ZrNbN2 [P-3m1, No. 164] | PET-OMAD-S (machine-learned potential) | shear modulus (Hill average) 129.7 GPa | Young's modulus (Hill average) 334.8 GPa | highest zone-centre vibration of the computed cell 555.3 cm⁻¹ | energy relative to the P3m1 order 1.394 meV/atom | Poisson's ratio (Hill average) 0.290 | longitudinal speed of sound in a polycrystal 7.444 km/s